- Ti6Ga2C (P4/mmm), Nb atom occupying a Ti lattice site (NbTi) (12-fold site), substituted fraction x = 1/24: r2SCAN ΔE_sub 0.05 eV
- Ru3CoNi2Al6 (Amm2), Au substituting for Ru (next to 8 Al, 2 Co, 1 Ni and 3 Ru), 1 in 6: HSE06 ΔE_sub 1.17 eV
- Ni2ZrGe2 (I4/mmm), Zn atom occupying a Ge lattice site (ZnGe), substituted fraction x = 1/10: r2SCAN ΔE_sub 0.91 eV
- Sc2CuSi3 (Fmmm), Ti atom occupying a Sc lattice site (TiSc) (next to 2 Cu and 10 Si), substituted fraction x = 1/12: HSE06 (remark: doubtful: it includes the strain energy of another functional's geometry) ΔE_sub 1.14 eV
- rock-salt CdO, Pb atom occupying a Cd lattice site (PbCd), substituted fraction x = 1/16: r2SCAN ΔE_sub 0.63 eV
- La2Pt2Ge3 (P21/m), K atom occupying a La lattice site (KLa) (9-fold site), substituted fraction x = 1/8: r2SCAN ΔE_sub 2.51 eV
- PbN2S2 (P212121), Se substituting for S (1-fold site), 1 in 16: r2SCAN+rVV10 ΔE_sub 0.24 eV
- AgCuCdSiTe4 (I-4), Ga atom occupying a Cd lattice site (GaCd), substituted fraction x = 1/5: r2SCAN (remark: doubtful) ΔE_sub 0.95 eV
- Mo3VS4Te4 (Pm), I atom occupying a Te lattice site (I_{Te}) (site 3 of 4), substituted fraction x = 1/8: r2SCAN+D3(BJ)-ATM ΔE_sub 0.75 eV
- Y3ScPt12 (P4/mmm), Zr atom occupying an Y lattice site (ZrY) (site 2 of 2), substituted fraction x = 1/6: r2SCAN ΔE_sub -0.37 eV
- In3Ga3As5Sb (Pmm2), Zn atom occupying an In lattice site (ZnIn) (next to 4 As), substituted fraction x = 1/6: r2SCAN (remark: doubtful) ΔE_sub 0.51 eV
- Ga3Al2P2As3 (C2), Sn atom occupying a Ga lattice site (SnGa) (next to 3 As and 1 P), substituted fraction x = 1/9: r2SCAN ΔE_sub 1.97 eV
- CdHg2ZnS4 (I-42m, #121), B substitutional on Zn, 1 out of 4: SG4 ΔE_sub 1.96 eV
- W2B (I4/mcm), Sr atom occupying a W lattice site (SrW), substituted fraction x = 1/16: PET-OMat-S (machine-learned potential) ΔE_sub 5.63 eV
- HfZr2TiO8 (C2/m), H atom occupying an O lattice site (HO) (next to 1 Hf and 2 Zr), substituted fraction x = 1/24: r2SCAN+D3(BJ)-ATM (remark: doubtful: it includes the strain energy of another functional's geometry) ΔE_sub 5.56 eV
- RuIr6Ga (P4/mmm), Hg substituting for Ga, 1 in 4: r2SCAN (remark: doubtful) ΔE_sub 2.54 eV
- Nb4AsP3 (Cm), Te atom occupying an As lattice site (TeAs) (site 1 of 2), substituted fraction x = 1/4: BEEF-vdW (remark: doubtful: it includes the strain energy of another functional's geometry) ΔE_sub 1.38 eV
- V2Au3 (P4/nmm), Pd atom occupying an Au lattice site (Pd_{Au}) (site 2 of 3), substituted fraction x = 1/24: MACE-MPA-0 (machine-learned potential) (remark: not the ground state) ΔE_sub -0.45 eV
- Ni3Si4 (R-3m), Al atom occupying a Si lattice site (AlSi) (6-fold site), substituted fraction x = 1/16: r2SCAN+rVV10 ΔE_sub -0.23 eV
- MgCd5S6 (P3m1), Te substituting for S (site 2 of 6), 1 in 18: r2SCAN-L (remark: doubtful: it includes the strain energy of another functional's geometry) ΔE_sub 0.78 eV
- Sn7Ge2Si5 (Imm2), Ga atom occupying a Sn lattice site (GaSn) (site 6 of 7), substituted fraction x = 1/14: PBEsol (remark: doubtful: it relaxed to a cell whose proportions differ from the given one's by over 8%) ΔE_sub -0.23 eV
- CdHgZnS3 (P1), Ga atom occupying a Zn lattice site (GaZn), substituted fraction x = 1/4: LDA (remark: doubtful: it includes the strain energy of another functional's geometry) ΔE_sub 0.74 eV
- Zr4Bi3 (I-43d), Sn atom occupying a Bi lattice site (SnBi), substituted fraction x = 1/12: PET-MAD-S 1.6 (machine-learned potential) ΔE_sub -0.51 eV
- chalcopyrite ZnGeP2, B atom occupying a Ge lattice site (BGe), substituted fraction x = 1/8: r2SCAN ΔE_sub 0.94 eV
- Pd2B (Pnnm), Ge atom occupying a Pd lattice site (GePd), substituted fraction x = 1/16: PBEsol ΔE_sub 2.06 eV
- Mo2AlC (R3m), Nb atom occupying a Mo lattice site (NbMo) (site 2 of 2), substituted fraction x = 1/14: MACE-MPA-0 (machine-learned potential) ΔE_sub -0.82 eV
- Heusler TiPd2Al (Fm-3m), Hf atom occupying a Ti lattice site (HfTi), substituted fraction x = 1/8: LDA (remark: doubtful: it includes the strain energy of another functional's geometry) ΔE_sub -0.24 eV
- MoSi2-type Ti2Pd (I4/mmm), Y substituting for Ti, 1 in 18: r2SCAN ΔE_sub 1.02 eV
- NbVGe2Sb2 (P4mm), Zr atom occupying a Nb lattice site (Zr_{Nb}), substituted fraction x = 1/4: LDA (remark: doubtful: it includes the strain energy of another functional's geometry) ΔE_sub -0.70 eV
- Cu2ZnSnO4 (Pmm2), Al atom occupying a Zn lattice site (AlZn), substituted fraction x = 1/4: r2SCAN+D3(BJ) (remark: doubtful) ΔE_sub -3.07 eV
- MgZr2In (P4/mmm), Pb atom occupying a Mg lattice site (PbMg), substituted fraction x = 1/8: r2SCAN ΔE_sub -0.42 eV
- SnGe2Si5 (Pmm2), As atom occupying a Ge lattice site (AsGe) (site 2 of 2), substituted fraction x = 1/8: HSE06 (remark: doubtful: it includes the strain energy of another functional's geometry) ΔE_sub 0.66 eV